Simulation summary

PbTi<sub>2</sub>SnO<sub>6</sub> (space group P4mm), -0.75% equibiaxial strain in (110) by r2SCAN meta-GGA → lattice constant a 5.410 Å, lattice constant c 4.503 Å, density 6.523 g/cm³, mean distance to the nearest neighbour 1.968 Å, shortest distance from Ti to its first shell of neighbours 1.735 Å, longest distance from Ti to its first shell of neighbours 1.735 Å
HFeSe<sub>2</sub> (space group Pnnm) by PW91 → density of states within about 0.2 eV of the Fermi level 0.379 states/eV per atom, spin polarisation near the Fermi level -3.80 %, largest spin moment on one atom 0.827 μB
CuC<sub>2</sub>N<sub>2</sub>Te<sub>2</sub> (space group C2/m) by PBE+D3(BJ) → formation energy 0.48 eV per atom
silver(I) orthoborate (space group R32), [0001] axis strained by +2.4%, remaining dimensions unchanged by DFT-LDA → energy relative to the unstrained cell 2.112 meV/atom, uniaxial stress, positive in tension 2.165 GPa
AsGa<sub>2</sub>AlN<sub>4</sub> (space group P-4m2) by r2SCAN+D4 → volume 12.0 Å³ per atom
Mo<sub>2</sub>Ru<sub>3</sub> (space group P-3m1) by r2SCAN meta-GGA → formation energy 0.16 eV per atom
LaPbAlTiO<sub>6</sub> (space group F-43m), uniaxial strain ε = +1% along [001] by GGA-PBEsol → density 7.515 g/cm³, mean distance to the nearest neighbour 2.067 Å, shortest distance from Ti to its first shell of neighbours 1.942 Å, longest distance from Ti to its first shell of neighbours 1.963 Å, mean transverse strain -0.292 %
Cu<sub>2</sub>InGaO<sub>4</sub> (space group P-3m1) by MS2 → calculated band gap 0.40 eV
Co<sub>3</sub>Ni<sub>2</sub>Si<sub>10</sub> (space group C2/m) by GFN1-xTB (tight binding) (remark: without LO-TO splitting) → highest zone-center phonon frequency 370 cm⁻¹
AgBS<sub>2</sub> (space group Pmc2<sub>1</sub>) by rev-vdW-DF2 → volume 19.1 Å³ per atom
Ga<sub>4</sub>TeSe<sub>3</sub> (space group P3m1), [11-20] axis strained by +2.4%, remaining dimensions unchanged by PBE+D3(BJ) → mean distance to the nearest neighbour 2.497 Å, shortest distance from Ga to its first shell of neighbours 2.450 Å, longest distance from Ga to its first shell of neighbours 2.636 Å
Ni<sub>2</sub>MnGe (space group Fm-3m), fixed Ni<sub>2</sub>MnSn cell by GGA-PBE (remark: without LO-TO splitting) → highest zone-center phonon frequency 179 cm⁻¹
HfSnS<sub>2</sub>Se<sub>2</sub> (space group P3m1), -1.2% equibiaxial strain in (0001) by DFT-LDA → energy relative to the unstrained cell 3.374 meV/atom, mean in-plane stress, positive in tension -1.965 GPa
Re<sub>2</sub>SeTe<sub>3</sub> (space group P3m1) by r2SCAN meta-GGA (remark: doubtful) → largest spin moment on one atom 1.027 μB
BiSbSeTe<sub>2</sub> (space group Cm), uniaxial strain ε = -2.4% along [100] by PET-MAD-S 1.6+D3(BJ) (machine-learned potential) → volume 31.6 Å³ per atom
zinc-blende AlAs (space group F-43m), +3% shear strain between [001] and [110] by GW (G₀W₀@PBE) → calculated band gap 1.94 eV [observed: unstrained AlAs (F-43m): band gap = 2.16 eV (approximate)]
NbMoS<sub>4</sub> (space group P-6m2), uniaxial strain ε = +1% along [11-20] by PBE+D3(BJ) → calculated band gap 0.00 eV
Cd<sub>2</sub>SSe (space group P3m1) by GW (G₀W₀@PBE) → calculated smallest direct gap 1.550 eV
ZnNi<sub>2</sub>O<sub>4</sub> (space group Fd-3m), +3.6% equibiaxial strain in (111) by GGA-PBE → density of states within about 0.4 eV of the Fermi level 0.515 states/eV per atom, largest spin moment on one atom 0.959 μB, mean in-plane stress, positive in tension 9.719 GPa
Ga<sub>2</sub>PAs (space group Pmn2<sub>1</sub>), +2% equibiaxial strain in (001) by GGA-PBEsol (remark: without LO-TO splitting) → highest zone-center phonon frequency 353 cm⁻¹
Co<sub>4</sub>InZn (space group P-6m2) by PET-OMat-S (machine-learned potential) → formation energy 0.26 eV per atom
GaInPSb (space group R3m), +1.6% uniaxial strain along [0001] by LAK → energy relative to the unstrained cell 2.339 meV/atom, uniaxial stress, positive in tension 1.663 GPa
Y<sub>4</sub>GaSb (space group R-3m) by optB88-vdW → calculated band gap 0.00 eV
Hf<sub>3</sub>ZrO<sub>8</sub> (space group P-42m) by SevenNet-0+D3(BJ) (machine-learned potential) → formation energy -3.56 eV per atom
bismuth monoselenide (space group P2<sub>1</sub>/c) by r2SCAN+D4 (remark: doubtful: it includes the strain energy of another functional's geometry) → energy relative to the P-3m1 structure 149.8 meV/atom
2H-stannic sulfide (space group P-3m1) by PBE+D3(BJ) → shear modulus (Hill average) 23.17 GPa, Young's modulus (Hill average) 57.11 GPa, elastic constant C11 125.7 GPa, elastic constant C12 32.53 GPa, elastic constant C13 13.26 GPa
CuAl<sub>5</sub> (space group R-3c), fixed MoAl<sub>5</sub> cell by DFT-LDA → density of states within about 0.4 eV of the Fermi level 0.409 states/eV per atom
PbZnSeTe (space group P3m1) by GGA-PBEsol → density 6.312 g/cm³, mean distance to the nearest neighbour 2.661 Å, lattice constant a 4.108 Å, lattice constant c 8.623 Å, mean distance from the Zn site to its 4 nearest neighbours 2.531 Å
KLuCo<sub>2</sub>F<sub>8</sub> (space group I422) by PBE+U → volume 14.2 Å³ per atom
Zr<sub>2</sub>SSe<sub>3</sub> (space group P-3m1), P-3m1 configuration, 12% heteroatomic pairs by vdW-DF-cx (remark: doubtful: it includes the strain energy of another functional's geometry) → energy relative to the P3m1 order -0.368 meV/atom
GaAlO3 (space group R3m) by r2SCAN meta-GGA → volume 9.5 Å³ per atom
CSi<sub>5</sub> (space group P-6m2), -0.5% equibiaxial strain in (0001) by DFT-LDA → calculated band gap 0.00 eV